DFT results

According to DFT-r2SCAN, the (001) surface of TlNiO3 in Pnma (5.2 Å film) has an electron affinity of 5.88 eV.
According to rev-vdW-DF2, orthorhombic RuAgAuO5 in Imm2 has a volume of 14.7 Å³ per atom.
According to r2SCAN0, Ba_{Fr} (next to 3 Cl and 3 H) in trigonal Fr3HCl2 in P-3m1 (sublattice concentration 1/12) has a net spin moment of the cell of 1 μB and a largest spin moment on one atom of 0.058 μB.
According to DFT-HSE06, a (111) slab of cubic Nb2Ru6B in Fm-3m (9.1 Å thick film) has a work function of 4.80 eV.
According to PET-OMat-S (machine-learned potential), monoclinic CsRbAg6Se4 in Cm has a transverse speed of sound in a polycrystal of 1.301 km/s and an elastic Debye temperature of 145.4 K.
At the r2SCAN+SOC level, a (100) slab of orthorhombic GeSiC2 in Ama2 (7.9 Å thick film) shows an ionization energy of 4.89 eV.
According to DFT-r2SCAN, neutral V_{Zr} in cubic HfZrNi4 in F-43m (24-atom supercell, referenced to the pure elements) has a formation energy of 0.84 eV.
At the DFT-HSE06 level, Zn_{Cu} in orthorhombic AgCuIn4 in Fmmm (sublattice concentration 1/4) (remark: doubtful: it includes the strain energy of another functional's geometry) shows a substitution energy of 0.21 eV.
According to DFT-PBEsol, Cu2CdSiSe4 in Aem2 has a volume of 22.2 Å³ per atom.
At the MACE-MPA-0 (machine-learned potential) level, Ca3SeC3 in P-6m2 shows a shear modulus (Hill average) of 30.90 GPa, a Young's modulus (Hill average) of 79.56 GPa, an elastic constant C11 of 107.0 GPa, an elastic constant C12 of 65.86 GPa, an elastic constant C13 of 22.70 GPa and an elastic constant C33 of 126.6 GPa.
According to DFT-PBEsol, Re_{Nb} in ferroelectric LiNbO3 (sublattice concentration 1/8) has a net spin moment of the cell of 2 μB and a largest spin moment on one atom of 0.836 μB.
According to DFT-PBEsol, Ge_{Ga} in tetragonal Ag6ZnGa in P4/mmm (sublattice concentration 1/4) has a density of states within about 0.4 eV of the Fermi level of 0.304 states/eV per atom.
At the DFT-HSE06 level, hexagonal Hf4SbAsP2 in P-6m2 shows a computed band gap of 0.00 eV.
According to DFT-r2SCAN, the (10-10) surface of Mg2Ge in P-62m (6.2 Å film) (remark: doubtful) has a density of states within about 0.2 eV of the Fermi level of 0.543 states/eV per atom.
At the DFT-r2SCAN level, a (10-10) slab of rhombohedral Mg4Au3As in R-3m (4.0 Å thick film) (remark: doubtful: it includes the strain energy of another functional's geometry) shows a surface energy of 0.81 J/m².
At the DFT-HSE06 level, rhombohedral Sn2Si7C in R3m shows a computed band gap of 0.00 eV.